Simulation summary

Within transition-state theory on ωB97M-V//PBE0-D3(BJ) with Lindemann falloff, the gas-phase reaction Si(CH3)3(OCH(CH2N(CH3)2)(CH3)) → CH3N(CH3)CH2C(CH3)O + SiH(CH3)3 (remark: this method missed its lab check on main-group rates) is found to have a log10 of the rate constant in s⁻¹ (300 °C, in 100 Pa of N2) of -13.8.
The reaction Si-N + H2O → Si-OH + H-N of one molecule with one Si-N bond in amorphous SiBCN with 8 at.% H (Si28B24N54C8H10 model) (single bond of length 1.86 Å chosen for a low saddle-point energy, nearest neighbours 3 N and 1 C for the attacked Si and 3 Si for the leaving N, angles to the bond at the latter 107° and 119°) was studied in transition-state theory on r2SCAN+rVV10 (remark: not checked against measurements; the glass is a bond-switching model; this glass's gap and easiest reactions may be those of defects; may be several orders of magnitude too high; no tunnelling or back reaction), where its log10 of the rate constant in s⁻¹ (once the molecule is beside the bond, 25 °C) equals 10.5 and its log10 of the rate per bond in s⁻¹ (in equilibrium with the gas at 1 bar, 25 °C) equals 10.5.